First-principles data

| Crystal | System | Theory | Remark | Ground-state intrinsic atomic orbital charge q_IAO of Hf [e] |
|---|---|---|---|---|
| HfO2/SiO2 on a (001)-oriented silicon substrate | Hf atom (bonded to 5 O at 1.96 to 2.18 Å; 0.7 Å into the amorphous SiO2 from the SiO2/HfO2 interface nearest the channel's upper face) in a stack | hybrid DFT (HSE06) | one small model of the interface | 1.69 |